Compound  Symmetry  System  Theory  Remark  E_vac − E_CBM [eV]
hexagonal CuKSe  P6_3/mmc  (11-20) face, film 8.2 angstroms in thickness  r²SCAN+rVV10  -  2.23
orthorhombic MnInF3  Ama2  (100) face, film 4.1 angstroms in thickness  BEEF-vdW  not the ground state  3.10